Simulation summary

| compound | symmetry | theory | birefringence at 248 nm from the HSE06 band structure | HSE06 refractive index at 248 nm |
|---|---|---|---|---|
| LiBiS2 | I41/amd | HSE06 | 1.728 | 1.73 |